DFT results

Mn3Fe2TiP6O24 (P1) by r²SCAN+U → effective mass mn* for electrons 4° away from [1−10] 0.88 m0, effective mass mn* for electrons 6° away from [110] 0.95 m0, electron mass 2° off the ab-plane normal 30 m0
ZnNiV (I4mm) by r2SCAN meta-GGA → distance between the nearest nickel and zinc atoms 2.52 angstrom, distance between the nearest vanadium and nickel atoms 2.53 angstrom
K2NaLiTe2 (Ibam) by r2SCAN meta-GGA → non-SOC r2SCAN band gap 2.91 eV
NiCoScP2 (I-4m2) by r2SCAN meta-GGA (remark: metallic, and in good metals electrons carry most of the heat) → B/G 1.83, longitudinal wave velocity 7.09 km/s, transverse acoustic velocity 3.99 km/s, average sound velocity 4.44 km/s, θD 565 K, κ_min 1.5 W/m-K
Hf4C2PS (P-6m2) by r2SCAN meta-GGA → optical reflectivity R at 450 nm 38 %, optical reflectivity R at 550 nm 42 %, optical reflectivity R at 633 nm 52 %, optical reflectivity R at 650 nm 53 %
Pd5SrAs2 (Immm) by r2SCAN meta-GGA → spectral extent of optical hyperbolicity 0.00 eV, ⟨ε2^inter⟩ (800–2500 nm) 29
Ni4SrO8 (R-3m) by r²SCAN+U → mean Bader effective charge QB of Sr 1.70 e, mean Bader effective charge QB of Ni 1.48 e, mean Bader effective charge QB of O -0.95 e
CuCs2PS4 (Fddd) by r²SCAN+rVV10 → Cs 5p orbital occupancy per atom 6.0, cesium 5p band centre (filled states only, valence band top at zero) -8.90 eV, Cu 3d orbital occupancy per atom 9.8, copper 3d band centre (filled states only, valence band top at zero) -1.42 eV, P 3p orbital occupancy per atom 2.8, S 3p orbital occupancy per atom 4.8
chloromenite (Cu9O14Se4Cl6) by r²SCAN shifted to the HSE06 gap → RI (long-wavelength limit) 1.95, electronic dielectric constant 3.82, n(589 nm) 2.04, Δn(λ → ∞) 0.100, optical birefringence at 589 nm 0.114, V-number 13
LiFeVP2O8F2 (P1) by r²SCAN+U → EFG tensor eigenvalue Vzz for Li -0.084 ×10²¹ V/m², EFG asymmetry parameter η at the Li site 0.33, size of the Li NMR quadrupolar coupling CQ 0.082 MHz, highest ν_NQR(Li) 0.042 MHz, EFG tensor eigenvalue Vzz for Fe 7.60 ×10²¹ V/m², EFG asymmetry parameter η at the Fe site 0.30
CdCu2SiSe2S2 (C2) by HSE06 hybrid DFT → calculated bandgap energy 1.87 eV
Zn5Ir6Si (Immm) by r2SCAN meta-GGA → imaginary part of the interband dielectric function at 3 eV 13, imaginary part of the interband dielectric function at 5 eV 6.2